Simulation summary

TiFeAl (Cmcm) / r²SCAN+DMFT at 600 K with a fixed double counting, paramagnetic / calculated paramagnetic-phase band gap from dynamical mean-field theory 0.0 eV
ZnVN2 (I-42d), double counting: fixed, bands: pbesol, kelvin: 600 / PBEsol+DMFT at 600 K with a fixed double counting, paramagnetic / calculated paramagnetic-phase band gap from dynamical mean-field theory 0.0 eV / ratio of the DMFT effective mass to the band mass 1.64 / electronic specific heat coefficient γ per formula unit from dynamical mean-field theory 19.3 mJ/(mol K²) / DMFT long-time local moment along one axis in the paramagnetic state, maximum over sites 0.59 μ_B / highest DMFT-calculated instantaneous local moment along the quantization axis 1.71 μ_B
Zr2Nb6Mn9Be2 (P-6m2), double counting: fixed, bands: pbesol, kelvin: 600 / PBEsol+DMFT at 600 K with a fixed double counting, paramagnetic / calculated paramagnetic-phase band gap from dynamical mean-field theory 0.0 eV / ratio of the DMFT effective mass to the band mass 2.21 / electronic specific heat coefficient γ per formula unit from dynamical mean-field theory 124.4 mJ/(mol K²) / DMFT long-time local moment along one axis in the paramagnetic state, maximum over sites 1.35 μ_B / highest DMFT-calculated instantaneous local moment along the quantization axis 2.47 μ_B
ZrTiWMn3 (P63mc), double counting: fixed, bands: pbesol, kelvin: 600 / PBEsol+DMFT at 600 K with a fixed double counting, paramagnetic / calculated paramagnetic-phase band gap from dynamical mean-field theory 0.0 eV / ratio of the DMFT effective mass to the band mass 1.94 / electronic specific heat coefficient γ per formula unit from dynamical mean-field theory 45.5 mJ/(mol K²) / DMFT long-time local moment along one axis in the paramagnetic state, maximum over sites 1.04 μ_B / highest DMFT-calculated instantaneous local moment along the quantization axis 2.33 μ_B
V7Mn8Ge (Pm-3m), double counting: fixed, bands: pbesol, kelvin: 600 / PBEsol+DMFT at 600 K with a fixed double counting, paramagnetic / calculated paramagnetic-phase band gap from dynamical mean-field theory 0.0 eV / ratio of the DMFT effective mass to the band mass 1.49 / electronic specific heat coefficient γ per formula unit from dynamical mean-field theory 42.4 mJ/(mol K²) / DMFT long-time local moment along one axis in the paramagnetic state, maximum over sites 0.34 μ_B / highest DMFT-calculated instantaneous local moment along the quantization axis 2.06 μ_B
Ti2Mn3Si (P63/mmc), double counting: fixed, bands: pbesol, kelvin: 600 / PBEsol+DMFT at 600 K with a fixed double counting, paramagnetic / calculated paramagnetic-phase band gap from dynamical mean-field theory 0.0 eV / ratio of the DMFT effective mass to the band mass 1.51 / electronic specific heat coefficient γ per formula unit from dynamical mean-field theory 20.1 mJ/(mol K²) / DMFT long-time local moment along one axis in the paramagnetic state, maximum over sites 0.51 μ_B / highest DMFT-calculated instantaneous local moment along the quantization axis 2.01 μ_B
Ti5Mn4 (C2/m), double counting: fixed, bands: pbesol, kelvin: 600 / PBEsol+DMFT at 600 K with a fixed double counting, paramagnetic / calculated paramagnetic-phase band gap from dynamical mean-field theory 0.0 eV / ratio of the DMFT effective mass to the band mass 1.40 / electronic specific heat coefficient γ per formula unit from dynamical mean-field theory 40.9 mJ/(mol K²) / DMFT long-time local moment along one axis in the paramagnetic state, maximum over sites 0.90 μ_B / highest DMFT-calculated instantaneous local moment along the quantization axis 2.26 μ_B
MnFe3Al (P21/c) / r²SCAN+DMFT at 600 K with a fixed double counting, paramagnetic / calculated paramagnetic-phase band gap from dynamical mean-field theory 0.0 eV / highest DMFT-calculated instantaneous local moment along the quantization axis 3.00 μ_B / DMFT long-time local moment along one axis in the paramagnetic state, maximum over sites 2.51 μ_B
Co3Ni4Pd (R-3m), double counting: fixed, bands: r2scan, kelvin: 600 / r²SCAN+DMFT at 600 K with a fixed double counting, paramagnetic / calculated paramagnetic-phase band gap from dynamical mean-field theory 0.0 eV / DMFT long-time local moment along one axis in the paramagnetic state, maximum over sites 0.99 μ_B / highest DMFT-calculated instantaneous local moment along the quantization axis 1.66 μ_B
Ti4Mn6GeSi (P-3m1), double counting: fixed, bands: pbesol, kelvin: 600 / PBEsol+DMFT at 600 K with a fixed double counting, paramagnetic / calculated paramagnetic-phase band gap from dynamical mean-field theory 0.0 eV / ratio of the DMFT effective mass to the band mass 2.00 / electronic specific heat coefficient γ per formula unit from dynamical mean-field theory 63.4 mJ/(mol K²) / DMFT long-time local moment along one axis in the paramagnetic state, maximum over sites 0.94 μ_B / highest DMFT-calculated instantaneous local moment along the quantization axis 2.24 μ_B
FeNb4Te4 (Ibam), double counting: fixed, bands: pbesol, kelvin: 600 / PBEsol+DMFT at 600 K with a fixed double counting, paramagnetic / calculated paramagnetic-phase band gap from dynamical mean-field theory 0.0 eV / ratio of the DMFT effective mass to the band mass 1.49 / electronic specific heat coefficient γ per formula unit from dynamical mean-field theory 30.1 mJ/(mol K²) / DMFT long-time local moment along one axis in the paramagnetic state, maximum over sites 0.69 μ_B / highest DMFT-calculated instantaneous local moment along the quantization axis 1.90 μ_B
Na2MnN2 (Ibam), double counting: following, bands: r2scan, kelvin: 600 / r²SCAN+DMFT at 600 K, paramagnetic / calculated paramagnetic-phase band gap from dynamical mean-field theory 0.0 eV / ratio of the DMFT effective mass to the band mass 1.40 / electronic specific heat coefficient γ per formula unit from dynamical mean-field theory 6.3 mJ/(mol K²) / DMFT long-time local moment along one axis in the paramagnetic state, maximum over sites 0.30 μ_B / highest DMFT-calculated instantaneous local moment along the quantization axis 1.81 μ_B
FeNi3GaGe3 (Pm), double counting: fixed, bands: r2scan, kelvin: 600 / r²SCAN+DMFT at 600 K with a fixed double counting, paramagnetic / calculated paramagnetic-phase band gap from dynamical mean-field theory 0.0 eV / DMFT long-time local moment along one axis in the paramagnetic state, maximum over sites 0.66 μ_B / highest DMFT-calculated instantaneous local moment along the quantization axis 1.81 μ_B
Lu2Fe3Ru (P63/mmc), double counting: fixed, kelvin: 600 / PBEsol+DMFT at 600 K with a fixed double counting, paramagnetic / calculated paramagnetic-phase band gap from dynamical mean-field theory 0.0 eV / ratio of the DMFT effective mass to the band mass 2.80 / electronic specific heat coefficient γ per formula unit from dynamical mean-field theory 96.2 mJ/(mol K²) / DMFT long-time local moment along one axis in the paramagnetic state, maximum over sites 1.40 μ_B / highest DMFT-calculated instantaneous local moment along the quantization axis 2.21 μ_B
inverse Heusler Ti2MnAl, double counting: fixed, bands: pbesol, kelvin: 600 / PBEsol+DMFT at 600 K with a fixed double counting, paramagnetic / calculated paramagnetic-phase band gap from dynamical mean-field theory 0.0 eV / DMFT long-time local moment along one axis in the paramagnetic state, maximum over sites 1.14 μ_B / highest DMFT-calculated instantaneous local moment along the quantization axis 2.49 μ_B
K5Ti6Te12 (Pm) / PBEsol+DMFT at 600 K with a fixed double counting, paramagnetic / calculated paramagnetic-phase band gap from dynamical mean-field theory 0.0 eV / ratio of the DMFT effective mass to the band mass 1.66 / electronic specific heat coefficient γ per formula unit from dynamical mean-field theory 116.7 mJ/(mol K²) / highest DMFT-calculated instantaneous local moment along the quantization axis 1.67 μ_B / DMFT long-time local moment along one axis in the paramagnetic state, maximum over sites 0.68 μ_B
Mn4NiSi5 (P212121), double counting: fixed, bands: pbesol, kelvin: 600 / PBEsol+DMFT at 600 K with a fixed double counting, paramagnetic / calculated paramagnetic-phase band gap from dynamical mean-field theory 0.0 eV / ratio of the DMFT effective mass to the band mass 1.95 / electronic specific heat coefficient γ per formula unit from dynamical mean-field theory 48.6 mJ/(mol K²) / DMFT long-time local moment along one axis in the paramagnetic state, maximum over sites 0.92 μ_B / highest DMFT-calculated instantaneous local moment along the quantization axis 2.07 μ_B
Lu2VMnC3 (Cm), double counting: fixed, bands: r2scan, kelvin: 600 / r²SCAN+DMFT at 600 K with a fixed double counting, paramagnetic / calculated paramagnetic-phase band gap from dynamical mean-field theory 0.0 eV / DMFT long-time local moment along one axis in the paramagnetic state, maximum over sites 0.61 μ_B / highest DMFT-calculated instantaneous local moment along the quantization axis 2.04 μ_B
Zr4Mn (I4/m), double counting: fixed, bands: r2scan, kelvin: 600 / r²SCAN+DMFT at 600 K with a fixed double counting, paramagnetic / calculated paramagnetic-phase band gap from dynamical mean-field theory 0.0 eV / ratio of the DMFT effective mass to the band mass 1.12 / electronic specific heat coefficient γ per formula unit from dynamical mean-field theory 18.2 mJ/(mol K²) / DMFT long-time local moment along one axis in the paramagnetic state, maximum over sites 0.43 μ_B / highest DMFT-calculated instantaneous local moment along the quantization axis 1.90 μ_B
LiCa6Ni5N6 (P2/m), double counting: fixed, bands: r2scan, kelvin: 600 / r²SCAN+DMFT at 600 K with a fixed double counting, paramagnetic / calculated paramagnetic-phase band gap from dynamical mean-field theory 0.0 eV / DMFT long-time local moment along one axis in the paramagnetic state, maximum over sites 0.61 μ_B / highest DMFT-calculated instantaneous local moment along the quantization axis 1.08 μ_B
CsLiFeCrV2O9 (P21/m), double counting: following, kelvin: 600 / PBEsol+DMFT at 600 K, paramagnetic / calculated paramagnetic-phase band gap from dynamical mean-field theory 1.6 eV / DMFT long-time local moment along one axis in the paramagnetic state, maximum over sites 4.67 μ_B / highest DMFT-calculated instantaneous local moment along the quantization axis 4.71 μ_B
molybdenum monoxide (MoO) (Pm-3m), double counting: following, bands: r2scan, kelvin: 600 / r²SCAN+DMFT at 600 K, paramagnetic / calculated paramagnetic-phase band gap from dynamical mean-field theory 0.0 eV / DMFT long-time local moment along one axis in the paramagnetic state, maximum over sites 0.49 μ_B / highest DMFT-calculated instantaneous local moment along the quantization axis 1.75 μ_B
Ba3Fe2Sc2GePO5 (I4mm), double counting: following, bands: r2scan, kelvin: 600 / r²SCAN+DMFT at 600 K, paramagnetic / calculated paramagnetic-phase band gap from dynamical mean-field theory 0.0 eV / long-lived local magnetic moment (DMFT) 1.58 μ_B / DMFT instantaneous local magnetic moment 2.32 μ_B
Cs2MoCl6 (Fm-3m), u: 4.5, double counting: following, bands: pbesol, kelvin: 600 / PBEsol+DMFT at 600 K with U = 4.5 eV, paramagnetic / calculated paramagnetic-phase band gap from dynamical mean-field theory 0.0 eV / DMFT long-time local moment along one axis in the paramagnetic state, maximum over sites 1.88 μ_B / highest DMFT-calculated instantaneous local moment along the quantization axis 2.28 μ_B
Hf6MnCo9Si2 (P-3m1), double counting: fixed, bands: pbesol, kelvin: 600 / PBEsol+DMFT at 600 K with a fixed double counting, paramagnetic / calculated paramagnetic-phase band gap from dynamical mean-field theory 0.0 eV / ratio of the DMFT effective mass to the band mass 1.47 / electronic specific heat coefficient γ per formula unit from dynamical mean-field theory 51.4 mJ/(mol K²) / long-lived local magnetic moment (DMFT) 1.16 μ_B / DMFT instantaneous local magnetic moment 2.33 μ_B
MnFe3Si4 (R3), double counting: fixed, bands: pbesol, kelvin: 600 / PBEsol+DMFT at 600 K with a fixed double counting, paramagnetic / calculated paramagnetic-phase band gap from dynamical mean-field theory 0.0 eV / ratio of the DMFT effective mass to the band mass 1.67 / electronic specific heat coefficient γ per formula unit from dynamical mean-field theory 32.2 mJ/(mol K²) / DMFT long-time local moment along one axis in the paramagnetic state, maximum over sites 0.78 μ_B / highest DMFT-calculated instantaneous local moment along the quantization axis 1.99 μ_B
lithium iron nitride (Li3FeN2) (Ibam), double counting: following, bands: r2scan, kelvin: 600 / r²SCAN+DMFT at 600 K, paramagnetic / calculated paramagnetic-phase band gap from dynamical mean-field theory 0.0 eV / long-lived local magnetic moment (DMFT) 1.69 μ_B / DMFT instantaneous local magnetic moment 2.45 μ_B
Mo2CrB2 (P4/mbm), double counting: fixed, kelvin: 600 / PBEsol+DMFT at 600 K with a fixed double counting, paramagnetic / calculated paramagnetic-phase band gap from dynamical mean-field theory 0.0 eV / ratio of the DMFT effective mass to the band mass 1.30 / electronic specific heat coefficient γ per formula unit from dynamical mean-field theory 10.4 mJ/(mol K²) / long-lived local magnetic moment (DMFT) 0.50 μ_B / DMFT instantaneous local magnetic moment 1.98 μ_B
HfTiFe4 (F-43m), u: 6.7, j: 0.87, double counting: fixed, bands: r2scan, kelvin: 600 / r²SCAN+DMFT at 600 K with U = 6.7 eV, J = 0.87 eV and a fixed double counting, paramagnetic / calculated paramagnetic-phase band gap from dynamical mean-field theory 0.0 eV / DMFT long-time local moment along one axis in the paramagnetic state, maximum over sites 0.86 μ_B / highest DMFT-calculated instantaneous local moment along the quantization axis 2.00 μ_B
Cs2Ni3Te4 (Ibam), double counting: fixed, bands: pbesol, kelvin: 600 / PBEsol+DMFT at 600 K with a fixed double counting, paramagnetic / calculated paramagnetic-phase band gap from dynamical mean-field theory 0.0 eV / ratio of the DMFT effective mass to the band mass 1.40 / electronic specific heat coefficient γ per formula unit from dynamical mean-field theory 26.4 mJ/(mol K²) / DMFT long-time local moment along one axis in the paramagnetic state, maximum over sites 0.20 μ_B / highest DMFT-calculated instantaneous local moment along the quantization axis 1.03 μ_B
W2Mo2Mn3 (P6/mmm), double counting: fixed, bands: pbesol, kelvin: 600 / PBEsol+DMFT at 600 K with a fixed double counting, paramagnetic / calculated paramagnetic-phase band gap from dynamical mean-field theory 0.0 eV / ratio of the DMFT effective mass to the band mass 1.57 / electronic specific heat coefficient γ per formula unit from dynamical mean-field theory 36.1 mJ/(mol K²) / DMFT long-time local moment along one axis in the paramagnetic state, maximum over sites 0.71 μ_B / highest DMFT-calculated instantaneous local moment along the quantization axis 2.10 μ_B
Co3NiAlSi3 (P21) / r²SCAN+DMFT at 600 K with a fixed double counting, paramagnetic / calculated paramagnetic-phase band gap from dynamical mean-field theory 0.0 eV / ratio of the DMFT effective mass to the band mass 1.29